Computed values

monoclinic Sn5GeSi3C (Cm, monoclinic) by PET-OMat-S (machine-learned potential) (remark: without LO-TO splitting) → top optical phonon 522 cm-1
monoclinic Ca2AlGaTa2O10 (C2, monoclinic) by r²SCAN (remark: without LO-TO splitting) → top optical phonon 928 cm-1
MgBe2SeS2 (Cc), +2.4% uniaxial strain along [001], other dimensions held by SG4 (remark: without LO-TO splitting) → top optical phonon 555 cm-1
tetragonal Be2Hg2ZnS5 (I-4m2, tetragonal) by PBEsol (remark: without LO-TO splitting) → top optical phonon 563 cm-1
tetragonal Ag2AlBS4 (I-4, tetragonal) by PBEsol (remark: without LO-TO splitting) → top optical phonon 615 cm-1
monoclinic VBiO5 (C2/c, monoclinic) by PBEsol (remark: without LO-TO splitting) → top optical phonon 881 cm-1
cubic Ra2LaRuO6 (Fm-3m, cubic) by r²SCAN (remark: not the ground state; without LO-TO splitting) → top optical phonon 737 cm-1
trigonal Ta2NbRh9 (P-3m1, trigonal) by r²SCAN (remark: without LO-TO splitting) → top optical phonon 258 cm-1
InB4NAs4 (R3m), +2.4% biaxial strain in the (10-10) plane, other dimensions held by MACE-MPA-0 (machine-learned potential) (remark: without LO-TO splitting) → top optical phonon 606 cm-1
orthorhombic AgTlSe (Pnma, orthorhombic), (010)-plane biaxial strain: -1.6% by PBEsol (remark: without LO-TO splitting) → top optical phonon 164 cm-1
hexagonal NbIrCo (P63/mmc, hexagonal), pressurized to 8 GPa by HSE06 (remark: without LO-TO splitting) → top optical phonon 259 cm-1
tetragonal Au2CdI4 (I-42m, tetragonal), same cell size and shape as Ag2CdI4 by B3LYP+SOC (remark: without LO-TO splitting) → top optical phonon 122 cm-1
orthorhombic InPO4 (Cmmm, orthorhombic), under +1.8% shear between [010] and [100] by SevenNet-l3i5 (machine-learned potential) (remark: without LO-TO splitting) → top optical phonon 797 cm-1
orthorhombic Ta3Nb5Au2 (Amm2, orthorhombic) by PET-MAD-S 1.6 (machine-learned potential) (remark: without LO-TO splitting) → top optical phonon 204 cm-1
Au2InGaSe4 (I-4) by PBEsol (remark: without LO-TO splitting) → top optical phonon 225 cm-1
Al3BP3Sb (P3m1) by PET-OMat-S (machine-learned potential) (remark: without LO-TO splitting) → top optical phonon 585 cm-1
cubic Cs2KWF6 (Fm-3m, cubic) by PET-MAD-S 1.6 (machine-learned potential) (remark: without LO-TO splitting) → top optical phonon 529 cm-1
TaF4 (I4/mmm), -3% biaxial strain in the (001) plane by LDA (remark: without LO-TO splitting) → top optical phonon 711 cm-1
monoclinic Na2ZnSnSTe3 (Cm, monoclinic) by PBEsol (remark: without LO-TO splitting) → top optical phonon 298 cm-1
monoclinic RbCl2 (C2/m, monoclinic) by PET-OMAD-S (machine-learned potential) (remark: without LO-TO splitting) → top optical phonon 371 cm-1
RbMgAuS2 (Cmme) by r²SCAN (remark: without LO-TO splitting) → top optical phonon 376 cm-1
Ag2SnGeBr6 (R3), -4.5% uniaxial strain along [0001] by r²SCAN (remark: without LO-TO splitting) → top optical phonon 199 cm-1
orthorhombic ZnHg3S4 (Amm2, orthorhombic) by N12 (remark: without LO-TO splitting) → top optical phonon 299 cm-1
orthorhombic Ta2NbWRu2 (Cmmm, orthorhombic) by HSE06 (remark: without LO-TO splitting) → top optical phonon 242 cm-1